DFT results

According to rev-vdW-DF2, ZrS2 (space group P63mc) has a mh* (harmonic average over directions) of 0.766 m_0, a Voigt–Reuss–Hill shear modulus of 21.64 GPa, an E_VRH of 54.24 GPa, a C11 of 132.9 GPa and a C12 of 27.49 GPa.

At the DFT (PBEsol) level, WMg₃N₄ (space group #12) ((001)-plane biaxial strain: +1%, cell clamped out of plane) shows a mh* (harmonic average over directions) of 0.758 m_0, a total energy per atom referenced to zero strain of 1.666 meV atom⁻¹ and a mean biaxial stress (tension positive) of 2.355 GPa.

At the DFT (r2SCAN) level, SrB2PtO6 (space group R-3) (-2.4% biaxial strain in the (0001) plane) shows a mh* (harmonic average over directions) of 2.400 m_0, a total energy per atom referenced to zero strain of 9.866 meV atom⁻¹ and a mean biaxial stress (tension positive) of -5.485 GPa.

At the SOGGA level, SrBa₂P₂O₈ (space group #166) shows a mh* (harmonic average over directions) of 2.213 m_0.

At the DFT (r2SCAN) level, Ba3CaS4 (space group P4/mmm) (remark: doubtful) shows a mh* (harmonic average over directions) of 0.631 m_0.

At the rVV10 level, C28H12F4N4O2S2 (space group P-1) (at 2 GPa) (remark: doubtful: the gap is so narrow that the bands may be inverted) shows a mh* (harmonic average over directions) of 0.943 m_0.

At the revTPSS level, Tl₃SbBr₆ (space group #225) shows a mh* (harmonic average over directions) of 0.102 m_0.

According to DFT (r2SCAN), AcLi₃As₂ (space group #164) has a mh* (harmonic average over directions) of 0.375 m_0.

At the DFT (r2SCAN) level, SnMgKRbTe₄ (space group #89) shows a mh* (harmonic average over directions) of 0.774 m_0 and a ΔE relative to the I222 configuration of 10.11 meV atom⁻¹.

According to TASK, AuCuTl₂I₆ (space group #139) has a mh* (harmonic average over directions) of 0.277 m_0.

At the mTASK level, Sr₃Sb₂O₈ (space group #166) (remark: doubtful) shows a mh* (harmonic average over directions) of 3.666 m_0.

At the DFT (PBEsol) level, stannite CdCu₂SiTe₄ (space group #121) shows a mh* (harmonic average over directions) of 0.126 m_0, a Voigt–Reuss–Hill shear modulus of 22.94 GPa, an E_VRH of 60.54 GPa, a C11 of 76.21 GPa and a C12 of 46.74 GPa.

At the DFT (LDA) level, ytterbium(II) bromide (space group #164) (remark: doubtful) shows a mh* (harmonic average over directions) of 7.218 m_0.

At the rSCAN level, wurtzite CdS (space group P63mc) (-1% biaxial strain in the (10-10) plane) shows a mh* (harmonic average over directions) of 0.400 m_0. Measurements on unstrained CdS (P63mc) find a hole mass of 0.81 m_e (300 K).

At the DFT (r2SCAN) level, HfY₂O₅ (space group #63) ((001)-plane biaxial strain: +2.4%, cell clamped out of plane) shows a mh* (harmonic average over directions) of 1.729 m_0, a total energy per atom referenced to zero strain of 18.95 meV atom⁻¹ and a mean biaxial stress (tension positive) of 8.039 GPa.

According to DFT (PBEsol), monoclinic silver carbonate (remark: doubtful) has a mh* (harmonic average over directions) of 1.064 m_0.

At the GLLB-SC level, Al₃Ga₅Se₅S₃ (space group #156) (under 3 GPa) shows a mh* (harmonic average over directions) of 0.484 m_0.

According to vdW-DF, Zn₂Cd₃Te₄Se (space group #8) (under 6 GPa) has a mh* (harmonic average over directions) of 0.213 m_0.

According to DFT (r2SCAN), yttrium tantalate (space group #36) (+3% strain along the [001] axis, no transverse cell relaxation) (remark: doubtful) has a mh* (harmonic average over directions) of 3.052 m_0.

According to BLYP, Mg4SSe2Te (space group Ama2) has a mh* (harmonic average over directions) of 0.543 m_0, a median of the optical transition energies of 5.725 eV and a ΔE relative to the I-42m configuration of 12.30 meV atom⁻¹.

According to r2SCAN+rVV10, ScHSSe (space group #36) ((010)-plane biaxial strain: +3%, cell clamped out of plane) (remark: doubtful) has a mh* (harmonic average over directions) of 0.568 m_0.

According to DFT (LDA), Cd₃SnS₄ (space group #6) has a mh* (harmonic average over directions) of 0.784 m_0.

At the HSE06+D3 level, CI₃F₃Si (space group #12) (remark: doubtful) shows a mh* (harmonic average over directions) of 1.689 m_0.

According to GLLB-SC, Mo₂W₂SeTe₇ (space group #156) (remark: doubtful) has a mh* (harmonic average over directions) of 1.655 m_0.

At the DFT (PBEsol) level, Ba2TlPCl2 (space group P-6m2) (+1.5% biaxial strain in the (0001) plane) (remark: doubtful) shows a mh* (harmonic average over directions) of 4.467 m_0.

According to DFT (r2SCAN), Li2Al2SiS6 (space group Cc) (remark: doubtful) has a mh* (harmonic average over directions) of 0.981 m_0.

According to PBEsol+D3, Mg₅HgSe₄Te₂ (space group #156) has a mh* (harmonic average over directions) of 0.402 m_0.

At the DFT (LDA) level, zinc-blende SiGe (space group F-43m) (-1% uniaxial strain along [001]) shows a mh* (harmonic average over directions) of 0.165 m_0, a total energy per atom referenced to zero strain of 0.747 meV atom⁻¹ and a σ_uniaxial (tensile > 0) of -1.107 GPa.

According to r2SCAN+rVV10, alpha-lead(II) oxide (+2% uniaxial deformation along [100]) has a mh* (harmonic average over directions) of 1.806 m_0, a total energy per atom referenced to zero strain of 0.044 meV atom⁻¹ and a σ_uniaxial (tensile > 0) of 0.043 GPa.

According to DFT (PBEsol), Pb₃MgS₄ (space group #12) (biaxial ε∥ = +1%, (001) plane) has a mh* (harmonic average over directions) of 0.222 m_0, a total energy per atom referenced to zero strain of 1.504 meV atom⁻¹ and a mean biaxial stress (tension positive) of 1.053 GPa.

At the DFT (PBEsol) level, Al₂GaP₃ (space group #9) shows a mh* (harmonic average over directions) of 0.299 m_0.

At the r2SCAN+D3(BJ) level, LaFAt2 (space group R3m) shows a mh* (harmonic average over directions) of 0.557 m_0, a Voigt–Reuss–Hill shear modulus of 13.11 GPa, an E_VRH of 33.79 GPa, a C11 of 73.50 GPa and a C12 of 30.55 GPa.